{"compound": "Mg3ZnTe4", "space_group": "P1", "method": "r2SCAN+rVV10", "mass density [g cm⁻³]": 4.20, "cohesive energy (E_coh) [eV/atom]": 3.04}
{"compound": "Sr3PaO6", "space_group": "R-3", "method": "r2SCAN", "mass density [g cm⁻³]": 5.46, "formation energy with respect to competing phases [meV/atom]": 57, "cohesive energy (E_coh) [eV/atom]": 6.06, "density of states at the Fermi level [per eV per atom]": 0.44}
{"compound": "tetragonal Mo2RuB2", "space_group": "P4/mnc, no. 128", "method": "r2SCAN", "mass density [g cm⁻³]": 9.51, "formation energy with respect to competing phases [meV/atom]": 27, "cohesive energy (E_coh) [eV/atom]": 6.38, "density of states at the Fermi level [per eV per atom]": 0.31}
{"compound": "monoclinic Rh4Ge3Sb", "space_group": "Pm, no. 6", "method": "r2SCAN", "mass density [g cm⁻³]": 9.70, "formation energy with respect to competing phases [meV/atom]": 22, "cohesive energy (E_coh) [eV/atom]": 5.04, "density of states at the Fermi level [per eV per atom]": 0.30}
{"compound": "monoclinic RuNbO4", "space_group": "C2/m, no. 12", "method": "r2SCAN", "mass density [g cm⁻³]": 6.40, "cohesive energy (E_coh) [eV/atom]": 6.06, "density of states at the Fermi level [per eV per atom]": 0.17}
{"compound": "BiInTe", "space_group": "P-3m1", "method": "r2SCAN+rVV10", "mass density [g cm⁻³]": 6.83, "formation energy with respect to competing phases [meV/atom]": 37, "cohesive energy (E_coh) [eV/atom]": 2.81, "density of states at the Fermi level [per eV per atom]": 0.04}
{"compound": "cubic Ba3Ta4O12", "space_group": "Im-3m, no. 229", "method": "r2SCAN+rVV10", "mass density [g cm⁻³]": 8.39, "formation energy with respect to competing phases [meV/atom]": 25, "cohesive energy (E_coh) [eV/atom]": 7.17, "density of states at the Fermi level [per eV per atom]": 0.18}
{"compound": "cubic Ni16Ti7SbO32", "space_group": "P-43m, no. 215", "method": "HSE06", "mass density [g cm⁻³]": 5.41, "formation energy with respect to competing phases [meV/atom]": 22}